First-principles data

Calculations on an O atom (bonded to 1 In and 2 Ga; 3.23 Å from the defect) at an O vacancy holding one H (charge +1; as H on metal; the missing O was bonded to 2 In and 1 Zn; nearest metals Zn at 1.8 Å, In at 2.1 Å, In at 2.1 Å, Ga at 3.3 Å and Zn at 3.5 Å) in a-InGaZnO₄ (cooling rate 3 K/ps) with DFT-r2SCAN (remark: such values missed their lab check; a learned potential made the glass) yield a nuclear quadrupole coupling constant C_Q of ¹⁷O of 4.98 MHz and a ηQ of 0.58.